Compound  Symmetry  Theory  Atomic volume [Å³ per atom]
rhombohedral MoLa6O12  R-3  r2SCAN meta-GGA  16.0
monoclinic ZrSe2S  P2_1/m  r²SCAN+rVV10  22.8